First-principles data

DFT (LDA) gives Tl5HgNb2S8 [I-4m2] (far pair) (remark: doubtful: it includes the strain energy of another functional's geometry) an interaction energy of the pair (negative for attraction) of -0.749 eV.
DFT-HSE06 gives Rb6Zr3S2F16 [P1] (close pair) (remark: doubtful: it includes the strain energy of another functional's geometry) an interaction energy of the pair (negative for attraction) of -3.099 eV.
DFT (LDA) gives Se$_{18}$S$_8$I [P1, no. 1] (pair in the far arrangement) (remark: doubtful: it includes the strain energy of another functional's geometry) an interaction energy of the pair (negative for attraction) of -0.381 eV.
DFT-PBEsol predicts that HgIn$_7$P$_4$As$_4$ [P1, no. 1] (pair in the far arrangement) (remark: doubtful: the cell, or its vacuum, may be too small for this result) has an interaction energy of the pair (negative for attraction) of 0.088 eV.
DFT-PBEsol gives ZnHg$_7$AsTe$_7$ [Cm, no. 8] (pair in the far arrangement) (remark: doubtful: the reference from which the result counts may be unsound) an interaction energy of the pair (negative for attraction) of 0.021 eV.
DFT-PBEsol predicts that Ga$_8$PGeAs$_5$Sb [P1, no. 1] (intermediate pair) (remark: doubtful: the reference from which the result counts may be unsound) has an interaction energy of the pair (negative for attraction) of 0.055 eV.
r2SCAN+D3(BJ) gives Bi$_3$Sb$_3$O$_3$AsS$_5$ [Cm, no. 8] (near configuration) (remark: doubtful: the cells may differ in a second way, such as a distortion that only some of them made, so their differences needn't come from the stated change) an interaction energy of the pair (negative for attraction) of -0.095 eV.
TM predicts that Ti$_4$Si$_2$CdSb$_5$ [Cm, no. 8] (pair in the far arrangement) (remark: doubtful: it includes the strain energy of another functional's geometry) has an interaction energy of the pair (negative for attraction) of -0.085 eV.
r2SCAN+SOC gives BaAl4SeS6 [P1] (far pair) (remark: doubtful: it includes the strain energy of another functional's geometry) an interaction energy of the pair (negative for attraction) of -0.023 eV.
PET-OMAD-S (machine-learned potential) predicts that Ag4In2B2PSe7 [P1] (middle pair) has an interaction energy of the pair (negative for attraction) of 0.113 eV.
mBEEF predicts that Sc$_6$Y$_6$ON$_{11}$ [C2, no. 5] (intermediate pair) (remark: doubtful: it includes the strain energy of another functional's geometry) has an interaction energy of the pair (negative for attraction) of 0.315 eV.
DFT-PBEsol gives BiIn$_8$As$_9$ [Cm, no. 8] (intermediate pair) an interaction energy of the pair (negative for attraction) of 0.002 eV.
DFT-PBEsol predicts that Mg4Al7Ge [C2] (far pair) (remark: doubtful) has an interaction energy of the pair (negative for attraction) of -0.074 eV.
DFT (LDA) predicts that Ge$_{23}$Se [P1, no. 1] (pair in the far arrangement) (remark: doubtful: it includes the strain energy of another functional's geometry) has an interaction energy of the pair (negative for attraction) of -0.324 eV.
MACE-MPA-0 (machine-learned potential) predicts that Cd3Hg2ZnSbSe5 [P1] (middle pair) has an interaction energy of the pair (negative for attraction) of 0.076 eV.
DFT-HSE06 predicts that InSn$_3$Ge$_{11}$C$_3$ [P1, no. 1] (pair in the far arrangement) (remark: doubtful: it includes the strain energy of another functional's geometry) has an interaction energy of the pair (negative for attraction) of -1.129 eV.
DFT-PBEsol predicts that In$_9$Au$_{16}$Pd$_2$ [Cm, no. 8] (intermediate pair) (remark: doubtful: the cells may differ in a second way, such as a distortion that only some of them made, so their differences needn't come from the stated change) has an interaction energy of the pair (negative for attraction) of -0.049 eV.
DFT-r2SCAN gives Zn$_2$Cd$_4$Mg$_2$PTe$_7$ [Cm, no. 8] (near configuration) (remark: doubtful: the reference from which the result counts may be unsound) an interaction energy of the pair (negative for attraction) of -0.213 eV.
DFT-HSE06 predicts that Al$_8$ZrB$_{18}$ [R$\bar{3}$m, no. 166] (pair in the far arrangement) (remark: doubtful: it includes the strain energy of another functional's geometry) has an interaction energy of the pair (negative for attraction) of -0.104 eV.
DFT-PBEsol predicts that Al$_6$GaZn$_5$Hf$_4$ [Cm, no. 8] (near configuration) (remark: doubtful) has an interaction energy of the pair (negative for attraction) of 0.037 eV.
SG4 predicts that AlBa$_3$Sb$_2$SO$_8$ [Cm, no. 8] (intermediate pair) (remark: doubtful: it includes the strain energy of another functional's geometry) has an interaction energy of the pair (negative for attraction) of -0.973 eV.
HSEsol gives Zn$_2$Au$_5$Pt [Pm, no. 6] (near configuration) (remark: doubtful: it includes the strain energy of another functional's geometry) an interaction energy of the pair (negative for attraction) of -0.164 eV.
DFT-PBEsol gives Pb6SbSnS8 [P1, triclinic] (distant dopant pair) an interaction energy of the pair (negative for attraction) of 0.097 eV.
PET-OMat-S (machine-learned potential) gives Al$_4$RhTi$_7$C$_4$ [C2/m, no. 12] (near configuration) an interaction energy of the pair (negative for attraction) of -0.236 eV.